PET-OMat-S (machine-learned potential) gives a neutral tin monovacancy (site 3 of 6) in Sn3GeSi2 [Cm, #8] (vs. pure elements, 36 atoms/cell) a formation energy of 1.74 eV.

BLYP predicts that Te substituting for I (site 2 of 2) in a sheet of Bi2SSeI2 (1 in 12) (remark: doubtful: it includes the strain energy of another functional's geometry) has a substitution energy of 1.63 eV.

r2SCAN gives Na4LiSbO5 [Cm] an energy of mixing from Li5SbO5 and Na5SbO5 in the C2/m structure of 36.42 meV/atom.

PBEsol gives ReKClF5 [I4mm, #107] a formation energy of -2.16 eV/atom.

LDA (VWN) predicts that NiPd4Co5 [P3m1, #156] has a density of states within about 0.4 eV of the Fermi level of 1.130 states/eV per atom, a spin polarisation near the Fermi level of -63.95 % and a largest spin moment on one atom of 1.962 μB.

SevenNet-0 (machine-learned potential) predicts that RuOsNa2F12 [C2, #5] has a formation energy of -2.05 eV/atom.

r2SCAN predicts that the (100) face of nickel monosilicide [Pmmn, #59] (t_film = 8.8 Å) has a mean distance to the nearest neighbour of 2.295 Å, a distance between the film's outermost nuclei of 7.262 Å and a shortest distance between two atoms of 2.245 Å.

LDA gives LaLiGe2 [Pnma, #62] a density of states within about 0.4 eV of the Fermi level of 0.305 states/eV per atom.